Task: estimate the rev-vdW-DF2 result for H(ads) on Ru(0001) predosed with H to 7.9 atoms per nm² (slab area 1.02 × 10⁻¹⁴ cm² per cell) (remark: this method missed its lab check on clean surfaces).
Answer: formation energy with H2(g) as the reference state -0.59 eV and ΔE_ads relative to the clean surface (positive = weaker adsorption) 0.02 eV

Q: What does rev-vdW-DF2 give for the surface reaction CH2CHCHCO* + O* ⟶ CHCHCHCO* + OH* on the Rh(111) slab (remark: this method missed its lab check)?
A: The transition-state energy relative to the separately adsorbed reactants is 1.58 eV.

Q: What does r²SCAN with semicore states give for a Zn atom (bonded to 4 O at 1.94 to 2.02 Å) in amorphous InGaZnO4 of low density (5.53 g/cm³) (defect-free, quenched sample 4) (remark: such values missed their lab check; a learned potential made the glass)?
A: The zinc-67 quadrupolar coupling C_Q is 19.8 MHz.

Q: What does DD-r²SCAN give for an oxygen divacancy in monoclinic gallium(III) oxide (3-fold Ga-coordinated O site (mean distance 1.91 Å) and 3-fold Ga-coordinated O site (mean distance 1.87 Å), total magnetic moment 1 μB for q = +3 and 0 μB for q = +2, metastable configuration for q = +3) (remark: one charge is never the lowest (negative U); the pair isn't bound at some charges; the host also self-traps holes; such values missed their lab check)?
A: The classical (Franck-Condon) emission energy for radiative hole capture at charge +2 is 0.21 eV and the Franck-Condon photoionization energy for hole release from charge +3 is 3.27 eV.

Task: estimate the harmonic transition-state theory on RPBE//rev-vdW-DF2 result for MoCl4* → MoCl3* + Cl* on Mo(110) precovered with 7.1 NH/nm² (slab area 1.12 × 10⁻¹⁴ cm² per cell) (remark: the layer has a lower arrangement that the search missed; the barrier may be far too high, as the path may not begin at the reactant's lowest pose; the layer rearranges into a higher form than its reference, and a lower one may exist; the search may have missed a lower arrangement of the layer; may be too fast, as any rise to the separated fragments isn't counted).
Answer: log10 of the reactive uptake coefficient at 300 °C, excluding site blocking by the layer 0.0

Task: estimate the transition-state theory on ωB97M-V//r²SCAN+rVV10 result for tetrakis(dimethylamido)hafnium adsorbed on a full inhibitor layer of (dimethylamino)trimethylsilane (bound by SiMe3(NMe2) + H* → SiC3H9* + C2H7N; 2.5 per nm²), less one molecule per cell, on amorphous HfO2 with 6.7 OH per nm² (1.19 nm² cell, gas at 10 Pa) (remark: not checked against measurements; one patch of a glass that a learned potential made; with estimated vibrations).
Answer: log10 of the equilibrium fractional coverage by the intact molecule at 250 °C, ignoring reactions -5.0

Q: What does RPBE//r²SCAN+rVV10 give for the reaction O-H* + W(NtBu)2(NMe2)2 → O-W(NtBu)2(NMe2)* + HNMe2 (first ligand exchange) on hydroxyl-terminated α-Al2O3(0001), 15.3 bridging OH per nm² (slab model with a 1.37 nm² lateral cell) (remark: not checked against measurements; includes a rearrangement after desorption; other bonds change too)?
A: The desorption energy of the gaseous product is -1.66 eV.

Task: estimate the transition-state theory on r²SCAN-D4//PBE0-D3(BJ) result for the gas-phase reaction SnMe(NMe2)3 + H2O → SnMe(NMe2)2(OH) + HNMe2 (remark: not checked against measurements; the barrier from the reactants' complex may be much higher).
Answer: log10 of the pseudo-first-order rate constant in s⁻¹ at 100 Pa of co-reactant and 200 °C 3.4, log10 of the pseudo-first-order rate constant in s⁻¹ at 100 Pa of co-reactant and 300 °C 3.2 and log10 of the pseudo-first-order rate constant in s⁻¹ at 100 Pa of co-reactant and 400 °C 3.1

Q: What does r²SCAN+rVV10 give for HfO2 in the tetragonal P42/nmc structure with Mg replacing 3.12% of the cations, charge-balanced by vacancies on 1.56% of the O sites (Hf31MgO63 SQS supercell, one configuration, matched to the polar phase's (001) plane at -3% biaxial strain, own lowest-energy orientation) (remark: the tetragonal cell is distorted, and is tetragonal only on average)?
A: The effective coordination of Mg atoms is 5.8, the mean bond length of magnesium atoms is 2.105 Å, the effective coordination of Hf atoms is 6.7, the mean bond length of hafnium atoms is 2.117 Å, the effective coordination of O atoms is 3.4 and the mean bond length of oxygen atoms is 2.117 Å.

Q: What does ωB97M-V//ωB97X-D3(BJ) give for the gas-phase association complex of C6H5NH2 and cyclo-(OSiH2OSiH2) preceding formation of C6H5NHSiH2OSiH2OH (singlet; second reactant: a molecular model of a siloxane ring of two Si; surface modeled: silica) (remark: not checked against measurements)?
A: The enthalpy at 298 K with respect to the infinitely separated reactants is -38.5 kJ mol⁻¹.

Q: What does r²SCAN ΔSCF on r²SCAN+rVV10 geometries give for a C atom (in CH3; bonded to 3 H, and to 3 Co of the surface) of the adsorbed product of the step SiMe3* → SiMe2* + Me* (earlier: SiMe3(NMe2) dissociates at its bond to NMe2) on adsorbate-free Co(0001) (adsorbed at a surface density of 1.19 × 10¹⁴ per cm²) (remark: its lab check passed, but had no case like this; the product may have lower forms)?
A: The BE(C 1s) relative to the Fermi edge with single-line experimental calibration is 283.90 eV.

Task: estimate the r²SCAN on HSE06 geometries result for Si on Sn's site in rutile SnO2 (P42/mnm) (charge +1, spin 1/2, about C2v symmetry, nucleus: Sn with 6 O at 2.03 to 2.24 Å, 2.24 Å from the atom with the most spin, mean of 2 alike) (remark: the isotropic part lacks core polarization).
Answer: a_iso(¹¹⁹Sn) 111 MHz and A_dip(¹¹⁹Sn) (A∥ = A_iso + 2A_dip) 5.89 MHz

Q: What does scalar-relativistic CCSD(T) give for an isolated pair of neutral O and F atoms (lowest electronic state found, relative to the separate atoms) (remark: not checked against measurements)?
A: The interaction energy at a separation of 0.8 Å is 23.35 eV, the interaction energy at a separation of 0.9 Å is 10.19 eV, the interaction energy at a separation of 1 Å is 3.405 eV, the interaction energy at a separation of 1.1 Å is 0.028 eV and the interaction energy at a separation of 1.2 Å is -1.517 eV.

Q: What does r²SCAN+rVV10 give for non-polar orthorhombic (Pbcn) HfO2 with uncompensated vacancies on 6.25% of the O sites (σ = 0, Hf32O60 supercell)?
A: The volume/cation is 35.70 Å3.

Q: What does HSE06 (partly with r²SCAN force constants) + T-matrix and Boltzmann transport give for substitutional titanium in Si (silicon) (charge q = 0, n_def = 1×10²⁰ cm⁻³) (remark: the same calculation in r2SCAN missed its lab check; from a small supercell, whose images affect the defect strongly)?
A: The mode-averaged phonon-defect scattering rate at ν = 1 THz is 0.38 ns⁻¹, the mode-averaged phonon-defect scattering rate at ν = 1.5 THz is 2.3 ns⁻¹, the mode-averaged phonon-defect scattering rate at ν = 2 THz is 10 ns⁻¹, the mode-averaged phonon-defect scattering rate at ν = 3 THz is 290 ns⁻¹, the mode-averaged phonon-defect scattering rate at ν = 4 THz is 210 ns⁻¹ and the mode-averaged phonon-defect scattering rate at ν = 6 THz is 130 ns⁻¹.

Task: estimate the ωB97M-V/C-PCM//B3LYP-D4 with no outer waters result for the reaction [Ba(H2O)9]²⁺ + C2H6O7P2²⁻ ⇌ [Ba(C2H6O7P2)(H2O)6] + 3 H2O in aqueous solution (ligand, in any protonation state: 1-hydroxyethane-1,1-diphosphonate) (remark: the same calculation in ωB97M-V/SMD missed its lab check).
Answer: decadic logarithm of the complexation constant at 25 °C 13.6

Task: estimate the binary-encounter-Bethe (BEB) theory on Hartree-Fock orbitals with an ωB97M-V threshold result for gaseous MoCl(CO)3 (name: tricarbonylchloromolybdenum) (remark: not checked against measurements; Hartree-Fock's electronic state may differ from DFT's).
Answer: total electron ionization cross section at 70 eV 14.8 Å², total electron ionization cross section at 100 eV 14.9 Å², total electron ionization cross section at 200 eV 12.4 Å², total electron ionization cross section at 500 eV 7.58 Å² and total electron ionization cross section at 1000 eV 4.68 Å²

Q: What does DD-r²SCAN give for osmium substituting for silicon in beta-silicon nitride (total magnetic moment 2 μB for q = +2 and 1 μB for q = +1) (remark: the spin is unsure)?
A: The ΔQ (+2/+1) is 0.81 amu^½ Å and the maximum displacement of any atom between the q = +2 and q = +1 geometries is 0.05 Å.

Task: estimate the r²SCAN+rVV10 with HSE06 band edges result for the chlorine interstitial in monoclinic arsenic selenide (P21/c, No. 14) (remark: a lower state may be missing).
Answer: upper limit of the stable charge-state range 1 e and lowest charge state that is stable -1 e

Task: estimate the PBE0-D3(BJ) result for gaseous Si(tBu)(NMe2)3.
Answer: Si-C bond length (central atom to ligand) 1.918 Å, Si-N bond length (central atom to ligand) 1.727 Å, q(Si) of the central atom, IAO 1.39 e and net Bader charge on the Si center 3.06 e

Q: What does ωB97M-V//ωB97X-D3(BJ) give for the gas-phase dissociation Cu(thd)⁺ → Cu + thd⁺ (rearranged) (thd: 2,2,6,6-tetramethyl-3,5-heptanedionato) (remark: not checked against measurements; the double hybrid and the other functionals disagree)?
A: The dissociation energy D_0 is 1.99 eV.

Q: What does r²SCAN+rVV10 give for pristine MgO(100) after adsorption of 5.7 HCl/nm² (periodic surface cell, 1.41 nm² in area) (remark: a rebuilt layer, which a real surface needn't reach; from a provisional projection)?
A: The initial-state average ICOHP of the back bonds to O left unbroken, for surface Mg that gains 1 added Cl neighbours is -1.37 eV and the back-bond strength as mean ICOHP after modification, intact Mg–O bonds of surface Mg bonded to 1 added Cl is -1.27 eV.

Q: What does LAK on r²SCAN geometries give for an In atom (bonded to 5 O at 2.02 to 2.20 Å) in non-crystalline In–Ga–Zn oxide with [In]:[Ga]:[Zn] = 5:1:3 (pristine structure from quench run 3) (remark: such values missed their lab check, which had only other elements; a learned potential made the glass)?
A: The indium-115 quadrupolar coupling C_Q is -171 MHz.

Task: estimate the ωB97M-V//ωB97X-D3(BJ) result for gaseous W(iPr)F5 (name: pentafluoro(isopropyl)tungsten).
Answer: contribution of carbon 2p atomic orbitals to the molecular orbital that loses an electron on vertical ionization 45 %, contribution of tungsten 5d atomic orbitals to the molecular orbital that loses an electron on vertical ionization 20 %, contribution of hydrogen 1s atomic orbitals to the molecular orbital that loses an electron on vertical ionization 15 %, contribution of fluorine 2p atomic orbitals to the molecular orbital that loses an electron on vertical ionization 14 % and rms radius of the orbital vacated by ionization without geometry relaxation 1.9 Å